MoCpN adsorbed on Mo(111) | rev-vdW-DF2 | net Bader charge on the adsorbate: -1.08 e | work function change on adsorption (one adsorbate per 1.2 nm²): -0.36 eV | highest harmonic wavenumber of the adsorbate: 3154 cm-1
surface-bound PO on silicon-terminated NbSi₂(101̄2) | rev-vdW-DF2 (remark: some starts fell apart, so it may be short-lived) | net Bader charge on the adsorbate: -1.47 e | work function change on adsorption (one adsorbate per 1.53 nm²): 0.00 eV | highest harmonic wavenumber of the adsorbate: 503 cm-1
AlHCl adsorbate on W(110) | rev-vdW-DF2 | net Bader charge on the adsorbate: 0.13 e | work function change on adsorption (one adsorbate per 1.14 nm²): 0.40 eV | highest harmonic wavenumber of the adsorbate: 1568 cm-1
COH adsorbate on Pt(111) | rev-vdW-DF2 | net Bader charge on the adsorbate: -0.03 e | work function change on adsorption (one adsorbate per 1.29 nm²): -0.37 eV | highest harmonic wavenumber of the adsorbate: 3548 cm-1
SiN(C(CH₃)(NCH₃))(CH₃)* on NiSi₂(111) (Si-terminated) | rev-vdW-DF2 | net Bader charge on the adsorbate: -0.28 e | work function change on adsorption (one adsorbate per 1.15 nm²): -1.67 eV | highest harmonic wavenumber of the adsorbate: 3079 cm-1
Ti(NMe2)4 adsorbed on a free monolayer of MoS2, associative (non-dissociative) adsorption at 0.72 nm⁻² | r2SCAN+rVV10 | net Bader charge on the adsorbate: 0.04 e | vacuum level shift on adsorption: -0.23 eV
HF adsorbed on Si(110), with one H on each top Si atom, coverage 0.80 per nm², intact | r2SCAN+rVV10 | net Bader charge on the adsorbate: -0.04 e | vacuum level shift on adsorption: 0.37 eV
BCl₃ adsorbed on TiN(111) terminated by a NH monolayer that continues the N sublattice, associative (non-dissociative) adsorption at 1.08 nm⁻² | r2SCAN+rVV10 (remark: an idealized termination) | net Bader charge on the adsorbate: -0.03 e | work function change on adsorption: 2.31 eV
SiH2(NMe2)2 adsorbed on bare NiSi(010), in the setting Pnma, whose b is the shortest axis, coverage 0.89 per nm², intact | r2SCAN+rVV10 (remark: the thin slab distorts; the surface is metastable, as it has a lower form) | net Bader charge on the adsorbate: -0.20 e | work function change on adsorption: -1.39 eV
CH₃O adsorbed on Ir(111) already carrying 11.6 F adatoms per square nanometre, slab area 1.03 × 10⁻¹⁴ cm² per cell | rev-vdW-DF2 | net Bader charge on the adsorbate: -0.22 e | work function change on adsorption: -0.73 eV | highest harmonic wavenumber of the adsorbate: 3064 cm-1
Zr(MeCp)2Me(OMe) adsorbed on α-cristobalite SiO2(101) with 4.9 single silanols per nm², associative (non-dissociative) adsorption at 0.61 nm⁻² | r2SCAN+rVV10 | net Bader charge on the adsorbate: 0.08 e | vacuum level shift on adsorption: -0.50 eV
HfBr4 adsorbed on hydroxylated monoclinic ZrO2(-111), with 4.5 bridging OH per nm², coverage 0.75 per nm², intact | r2SCAN+rVV10 (remark: a bond of the surface opens) | net Bader charge on the adsorbate: -0.13 e | vacuum level shift on adsorption: 1.24 eV